Computed values

crystal & symmetry & case & method & remark & density of states within about 0.2 eV of the Fermi level [states/eV per atom] \\
\hline
TaMoSe₄ & No. 12 & ultrathin sheet, 2 ML & optB88-vdW & - & 0.600 \\
MnP-type PtGe & - & - & GGA-PBE & - & 0.240 \\
HfMoN₂ & No. 187 & (11-20) face, 4.5 Å thick & GGA-PBEsol & - & 0.588 \\
TaNbRu2 & P4/mmm & (110) surface, 4.3 Å film & GGA-PBE & - & 1.057 \\
PdPtTe₂ & No. 11 & - & GGA-PBE & - & 0.517 \\
MoGeSi & No. 11 & (010) face, 3.4 Å thick & GGA-PBE & - & 0.570 \\
WSi₂ & - & (0001) thin film, approximately 9 Å thick, with As on the outermost Si sites & GGA-PBE & - & 0.628 \\
GaP & - & (10-10) thin film, approximately 10 Å thick, with Sb on the outermost P sites & rSCAN & doubtful & 0.079 \\
LaIrNiAs₂ & No. 129 & (100) face, 4.4 Å thick & GGA-PBE & - & 0.579 \\
CoFe & No. 221 & (110) face, 7.7 Å thick & GGA-PBEsol & doubtful: the cells may differ in a second way, such as a distortion that only some of them made, so their differences needn't come from the stated change & 2.844 \\
CdSnAs2 & R-3m & (11-20) surface, 8.0 Å film & optB88-vdW & - & 0.452 \\
Mo₃Sn & No. 194 & - & GGA-PBEsol & - & 0.660 \\